According to MS1, ordered GaTe0.5Se0.5 (P3m1) (P3m1 ordering, 0% unlike pairs) (remark: doubtful: it includes the strain energy of another functional's geometry) has an energy relative to the P-6m2 order with 33% unlike pairs of 1.297 meV/atom.